DFT results

[MACE-MPA-0+D3(BJ) (machine-learned potential)] Se4O9 (space group R-3): shear modulus (Hill average) = 20.57 GPa, Young's modulus (Hill average) = 51.24 GPa, elastic constant C11 = 84.23 GPa, elastic constant C12 = 25.60 GPa, elastic constant C13 = 12.48 GPa, elastic constant C33 = 48.04 GPa
[HSE06] Cd3HgZn2Te6 (space group P3m1): computed band gap = 1.20 eV
[r2SCAN] Bi3AuCo (space group P2_1/m), +2% equibiaxial strain in (001) (remark: without LO-TO splitting): highest zone-center phonon frequency = 219 cm-1
[PBEsol] RhCoNb10 (space group C2/m), +3% equibiaxial strain in (100): longest distance from Co to its first shell of neighbours = 2.803 Å, strain normal to the (100) plane = -3.045 %
[HSE06] Ti2NiHfSi4 (space group Pm): formation energy = -0.55 eV/atom
[HSE06] Zn4Te3Se (space group P-43m): computed band gap = 2.03 eV
[r2SCAN] SnMg2SiN4 (space group I-42m), under 2 GPa: lattice constant a = 4.494 Å, lattice constant c = 9.441 Å, density = 4.379 g/cm³, mean distance to the nearest neighbour = 1.874 Å, shortest distance from N to its first shell of neighbours = 1.761 Å, longest distance from N to its first shell of neighbours = 1.761 Å
[vdW-DF-C09] PdCo3Ni2 (space group P-6m2), -1% equibiaxial strain in (11-20): net magnetic moment = 1.14 μB/atom